First-principles data

Q: What does DFT (r2SCAN) give for tetragonal CInScZr₂ in P4/mmm?
A: The Sc 3d electron count per atom (filled states) is 1.8, the centroid of the occupied Sc 3d PDOS (E_F = 0) is -2.17 eV, the Zr 4d electron count per atom (filled states) is 3.0, the centroid of the occupied Zr 4d PDOS (E_F = 0) is -2.35 eV, the In 5s electron count per atom (filled states) is 1.2 and the centroid of the occupied In 5s PDOS (E_F = 0) is -6.33 eV.

Q: What does r²SCAN+rVV10 give for C32H30O8S2 in P-1?
A: The C 2p electron count per atom (filled states) is 2.7, the band center ε_2p − E_VBM of occupied C states is -5.97 eV, the H 1s electron count per atom (filled states) is 0.6, the band center ε_1s − E_VBM of occupied H states is -6.81 eV, the O 2p electron count per atom (filled states) is 4.6 and the band center ε_2p − E_VBM of occupied O states is -5.65 eV.

Q: What does DFT (r2SCAN) give for tetragonal Cu₄GaScTiZn in P4/mmm?
A: The Sc 3d electron count per atom (filled states) is 2.1, the centroid of the occupied Sc 3d PDOS (E_F = 0) is -2.25 eV, the Ti 3d electron count per atom (filled states) is 3.2, the centroid of the occupied Ti 3d PDOS (E_F = 0) is -1.95 eV, the Cu 3d electron count per atom (filled states) is 9.7 and the centroid of the occupied Cu 3d PDOS (E_F = 0) is -3.46 eV.

Q: What does r²SCAN+rVV10 give for monoclinic BaCuSiTe₃ in Pc?
A: The Ba 5p electron count per atom (filled states) is 6.0, the band center ε_5p − E_VBM of occupied Ba states is -13.27 eV, the Cu 3d electron count per atom (filled states) is 9.8, the band center ε_3d − E_VBM of occupied Cu states is -1.98 eV, the Si 3p electron count per atom (filled states) is 2.6 and the Te 5s electron count per atom (filled states) is 1.8.